Calculations on the reaction N-H* + MoO2Cl2 → N-MoO2Cl* + HCl at a full inhibitor layer of acetic acid (bound by AcOH + NH2* → C2H3O2* + NH3; 4.3 per nm²) on amorphous Si3N4 with 4.3×10¹⁴ cm⁻² NH2 and 4.3×10¹⁴ cm⁻² NH (1.16 nm² cell, gas at 10 Pa) with transition-state theory on rev-vdW-DF2//r2SCAN+rVV10 (remark: not checked against measurements; its edge-sharing tetrahedra may be unusually reactive; one patch of a glass that a learned potential made; the slab has a lower form; with estimated vibrations) yield a log10(net TOF / s⁻¹) at 250 °C, without competing reactions of -6.2, a log10(net TOF / s⁻¹) at 400 °C, without competing reactions of -4.8 and a log10(net TOF / s⁻¹) at 550 °C, without competing reactions of -4.0.
Calculations on an In atom (bonded to 5 O; 3.95 Å from the defect) at an O vacancy holding one H (charge +1; as H on metal; the missing O was bonded to 2 In, 1 Ga and 1 Zn; nearest metals In at 2.1 Å, Zn at 2.2 Å, In at 2.2 Å, Ga at 2.4 Å and In at 3.6 Å) in amorphous 10:1:1 indium-gallium-zinc oxide with LAK on r2SCAN geometries (remark: such values missed their lab check, which had only other elements; a learned potential made the glass) yield an indium-115 quadrupolar coupling C_Q of 194 MHz.
Calculations on wurtzite AlN with Zn on 8.33% of the cation sites and Hf on 8.33% of the cation sites ((0001) film at +1% biaxial strain, one quasi-random Al40Zn4Hf4N48 cell) with r2SCAN+rVV10 yield an effective CN of Al of 4.0, a mean bond length around Al of 1.903 Å, an effective CN of Zn of 3.9, a mean bond length around Zn of 2.047 Å, an effective CN of Hf of 4.0 and a mean bond length around Hf of 2.046 Å.
Calculations on butanethiol adsorbed on bare Ta(110) (1.23 nm² cell) with RPBE//r2SCAN+rVV10 (remark: not checked against measurements) yield an energy of molecular adsorption, with negative values meaning bound of -0.79 eV.
With transition-state theory on optB88-vdW//r2SCAN+rVV10, we obtain for the reaction Ru(EtCp)* + H2 → RuH(EtCp)* + H* (with that H on an atom that held the fragment) on O-bound (ethylcyclopentadienyl)ruthenium fragment from the reaction of (EtCp)2Ru with surface O-H (byproduct EtCpH) on amorphous TiO2 having 4.1 OH per nm² (1.46 nm² cell, gas at 10 Pa) (remark: not checked against measurements; one patch of a glass that a learned potential made) a log10(k_−1/s⁻¹) for the reverse step at 250 °C of 5.3.
With rev-vdW-DF2, we obtain for one arsenic atom incorporated on the nickel sublattice of NiSi at 3.3 Å below the Ni/Si-terminated (010) face (axes b < a < c) (remark: this method missed its lab check on pure metals) an E_sub (As from AsH3(g) − 3/2 H2(g), Ni to FM bulk Ni) of 2.54 eV and an energy of the impurity at this site relative to the same kind of site 5.0 Å deep (negative means more stable here) of -0.14 eV.
With optB88-vdW//rev-vdW-DF2, we obtain for the reaction Sc(N(CH3)2)* + H* → Sc* + HN(CH3)2* on Al/Sc-terminated Al3Sc(111) (remark: the same calculation in rev-vdW-DF2 missed its lab check; the saddle is only one stage's, and another may be higher; DFT didn't follow the whole path) an E_act vs. separately adsorbed reactants of 1.29 eV.
With HISS, we obtain for a pair made of a vacant O site and a vacant In site in InGaZnO4 (indium gallium zinc oxide) [P2/m, No. 10] (with its cations ordered, on the In site with 6 O neighbours at a mean 2.19 Å and the O site with 3 In + 1 Zn neighbours at a mean 2.12 Å, net spin 1 μB at charge +2 and 2 μB at charge +1, in a metastable form at charge +1) (remark: one charge is never the lowest (negative U); such values missed their lab check) a lattice relaxation energy in charge state +2, starting from the relaxed structure of charge state +1 of 1.23 eV, a Huang–Rhys factor in charge state +2, starting from the geometry of charge state +1 of 56, a 1D effective phonon energy ħΩ, charge +2, +2/+1 CCD of 19 meV, a 1D effective phonon energy ħΩ, charge +1, +2/+1 CCD of 17 meV and a free-to-bound emission linewidth at 0 K (hole capture in charge state +1) of 0.46 eV.